DFT results

At the r²SCAN+rVV10 level, Gd-doped wurtzite GaN with Gd on 16.7% of cation sites (film orientation (0001), biaxial strain +1%, one Ga40Gd8N48 SQS, switching path: uniform, via layered hexagonal) (remark: not checked against measurements) shows a ferroelectric switching barrier of 417.0 meV per formula unit and a relative energy of the reversed state (initial state = 0, dopants not redistributed) of 3.4 meV per formula unit.
According to PW6B95-D3(BJ)//ωB97X-D3(BJ), the gas-phase protolysis Ru(dmpd)2 + HCOOH → Ru(HCOO)(dmpd) + Hdmpd (Hdmpd: 2,4-dimethyl-1,3-pentadiene, dmpd: 2,4-dimethylpentadienyl) (remark: the same calculation in ωB97M-V missed its lab check on transition metals' reaction enthalpies) has a 298 K reaction enthalpy of 74.4 kJ/mol.
At the r²SCAN+rVV10 level, single Cs atom on freestanding 1H-WS2 monolayer with an S divacancy formed by removing the top and bottom S atoms of one column (remark: not checked against measurements) shows a cross-layer diffusion barrier starting at the landing site of 10.52 eV.
At the r²SCAN+rVV10//rev-vdW-DF2 level, the reaction CH2OH* → CHOH* + H* on Si-terminated NiSi2(111) (remark: not checked against measurements) shows a reaction energy relative to isolated adsorbed species, without coadsorbate interactions of 0.83 eV.
At the r²SCAN level, cubic tantalum (Ta) [Im-3m, no. 229] ([100] tensile test at a constant confining pressure of 8 GPa, other stresses relaxed, stress and strain measured from the hydrostatically compressed state) shows a strain enthalpy at 15% tensile strain of 145.3 meV atom⁻¹, a strain enthalpy at 16.5% tensile strain of 168.2 meV atom⁻¹, a strain enthalpy at 17.5% tensile strain of 183.4 meV atom⁻¹, a strain enthalpy at 18.1% tensile strain of 192.6 meV atom⁻¹, a strain enthalpy at 18.8% tensile strain of 201.7 meV atom⁻¹ and a strain enthalpy at 20% tensile strain of 218.7 meV atom⁻¹.
According to HSE06-D3//r²SCAN+rVV10, GaMe3 adsorbed on bare amorphous InGaZnO4 (coverage 0.86 per nm², reacted: split into GaC2H6 (on O) and CH3 (on Ga), 1 Ga-C bond opened) (remark: not checked against measurements; one small patch, and a learned potential made the glass; other products may be lower) has a reactive adsorption energy from the gas (negative if exothermic) of -2.62 eV.
At the r²SCAN + T-matrix and Boltzmann transport level, arsenic substituting for nitrogen in 2H-aluminum nitride (charge state +2, 2 unpaired electrons, free-carrier scattering neglected, defect concentration 1 × 10²⁰ cm⁻³) (remark: this method missed its lab check on dopants that give free carriers; the defect's scattering is probably a little low; leaves out scattering by the defect's spin or reorientation; rough, as its electronic state depends on the k-points) shows an average rate of phonon scattering by defects at 2 THz of 14 ns⁻¹, an average rate of phonon scattering by defects at 3 THz of 330 ns⁻¹, an average rate of phonon scattering by defects at 4 THz of 500 ns⁻¹, an average rate of phonon scattering by defects at 6 THz of 150 ns⁻¹, an average rate of phonon scattering by defects at 8 THz of 170 ns⁻¹ and an average rate of phonon scattering by defects at 12 THz of 190 ns⁻¹.
At the HSE06 (partly with r²SCAN force constants) + T-matrix and Boltzmann transport level, a hydrogen interstitial in cubic aluminum antimonide (defects of charge -1 at 1 × 10²⁰ cm⁻³, no scattering by free electrons or holes) (remark: the same calculation in r2SCAN missed its lab check on dopants that give free carriers; the defect's scattering is probably a little low; rough, as an atom is too loosely held to be harmonic) shows a decrease in the lattice contribution to the thermal conductivity at 300 K of 60 % and an increase in inverse thermal conductivity at 300 K of 22 m K/kW.
At the HSE level, interstitial Cu in wurtzite CdSe [P63mc] shows a minimum Cu–Se interatomic distance in charge state +1 of 2.43 Å.
At the optB88-vdW//r²SCAN+rVV10 level, the reaction O-[C4H12NSi]* + MoO2Cl2 → O-MoOCl2(O[C4H12NSi])* at a full inhibitor layer of bis(dimethylamino)dimethylsilane (bound by SiMe2(NMe2)2 + H* → SiC4H12N* + C2H7N; 2.0 per nm²), less one molecule per cell, on amorphous TiO2 surface with an OH density of 4.1 nm⁻² (1.46 nm² surface unit cell) (remark: not checked against measurements; one patch of a glass that a learned potential made) shows a saddle-point energy relative to the isolated reactants of -0.22 eV, a barrier height measured from the adsorbed state of 0.82 eV and an adsorbed-product state energy with respect to the isolated reactants of -1.22 eV.
According to r²SCAN+rVV10, the reaction Si-C + HCl → Si-Cl + H-C of one molecule with one Si-C bond in organosilicate glass (SiCOH) with CH2 as a quarter of its bridges (modelled as Si32C16O48H32) (at one 1.84 Å bond picked as typical, with the attacked Si bonded to 3 O and 1 C, and the leaving C to 2 H and 2 Si at angles of 105°, 106° and 132° to the bond, at the transition state) (remark: the glass is a bond-switching model) has a wavenumber of the imaginary mode with the remaining glass immobilised of 160 cm-1, a d(Si–C) between the attacked and leaving atoms of 2.06 Å, a Si–Cl distance (attacked atom to the molecule's Cl) of 2.55 Å, a separation of the migrating hydrogen from the molecule-derived chlorine of 2.37 Å and a distance between the leaving C and the transferred H of 1.11 Å.
At the r²SCAN level, the Σ7 (321)[-111] symmetric tilt grain boundary in CsCl-type RhAl shows a r_void,max (void center to nearest nucleus) of 2.08 Å.